Simulation summary

When the point defect V_{Hf}⁰ (site 3 of 3) in ordered Hf₁.₅Zr₀.₅CN (No. 25) (32-atom cell) is calculated with GGA-PBEsol, the density of states within about 0.4 eV of the Fermi level is 0.163 states/eV per atom.

When NiAl₂ (No. 71) is calculated with GGA-PBEsol, the density of states within about 0.2 eV of the Fermi level is 0.271 states/eV per atom and the mean Fermi velocity is 7.600 10⁵ m/s.

We ran r²SCAN on TaNbC2 (P4/mmm) and found that its density of states within about 0.4 eV of the Fermi level is 0.325 states/eV per atom.

When Ti3CN2 (P-3m1) is calculated with GGA-PBEsol, the bulk modulus is 288 GPa.